First-principles data

the spin-polarised Bethe-Salpeter equation (on G0W0's levels from HSE06) predicts that perovskite ScCrO₃ has a lowest d–d excitation energy from the Bethe–Salpeter equation of 2.13 eV.